Calculated properties

Formula & Symmetry & System & Functional & Result \\
\hline
Cd$_{2}$AsI & No. 187 & pressurized to 2 GPa & DFT-r2SCAN & density of states within about 0.2 eV of the Fermi level 0.185 states/eV per atom; mean Fermi velocity 4.923 10⁵ m/s \\
ordered WSe$_{1.5}$Te$_{0.5}$ & No. 156 & (0001) in-plane biaxial strain of +1% & optB88-vdW & mean electron effective mass 0.48 electron masses \\
ordered Sn$_{0.5}$Ge$_{0.5}$O$_{2}$ & No. 13 & +2% biaxial (001) strain at constant perpendicular cell length & WC & energy relative to the unstrained cell 11.26 meV/atom; mean in-plane stress, positive in tension 7.785 GPa \\
CdSiNCl & No. 156 & - & LAK & computed band gap 0.00 eV \\